DFT results

| crystal | symmetry | case | functional | result |
|---|---|---|---|---|
| Zr7TiN8 | No. 123 | substitutional Nb impurity at the Zr site (site 2 of 3), 1 of 14 replaced | r²SCAN+rVV10 | DOS within ~0.4 eV of EF 0.335 states/eV per atom |
| MgPd4In3 | No. 139 | substitutional Zn impurity at the Mg site, 1 of 4 replaced | HSE06 | DOS within ~0.4 eV of EF 0.276 states/eV per atom |
| Co2AuSn | Pmmm | under +1% of biaxial strain in the (100) plane ({110} on the underlying tetragonal axes) | AM05 | DOS within ~0.4 eV of EF 1.109 states/eV per atom; spin polarisation in the vicinity of the Fermi level -48.17 %; largest on-site spin moment 0.659 μ_B |
| Sc8P3S4O | No. 166 | substitutional C impurity at the P site, 1 of 6 replaced | HSE06 | DOS within ~0.4 eV of EF 0.292 states/eV per atom |
| La8Rh5Co | I-4 | Pd substituting for Rh (site 1 of 2), 1 in 10 | BLYP | DOS within ~0.4 eV of EF 0.632 states/eV per atom |
| Nb3Ru | No. 223 | - | HISS | DOS within ~0.4 eV of EF 0.485 states/eV per atom |
| Mg2Cu3Ga | No. 194 | - | r²SCAN+SOC | DOS within ~0.4 eV of EF 0.264 states/eV per atom |
| AlB2-type NbB2 | - | substitutional Ru impurity at the Nb site, Ru doping level: 25% | LAK | DOS within ~0.4 eV of EF 0.303 states/eV per atom |